Q: What does DFT (r2SCAN) give for bcc Mo(100) under a thin melt-quenched Ru layer (layer of 30 atoms per nm², mean of 2 samples, 159 Å² surface cell) (remark: a learned potential made the layer; the bare face reconstructs in this cell)?
A: The average Mo–Ru bond length between deposited atoms and the substrate is 2.77 Å.